DFT results

Formula & System & Functional & Remark & Height-matched single-line IR intensity gained per simulation cell [km/mol] \\
\hline
H-terminated Si(001)-(2×1) & gain peak (mostly the Si-H stretch of SiH bonded to B and two Si) in the infrared difference spectrum (after less before, reacting groups only, field normal to the surface, 20 cm-1 line width) of the step BH3(g) + H* → BH2* + H2(g) (at a surface Si atom), 2.4 nm² cell & r2SCAN+rVV10 & not checked against measurements; this method's intensities are noisy on Si and Ge, and weak ones by twofold or more; the product may have lower forms & 9.0 \\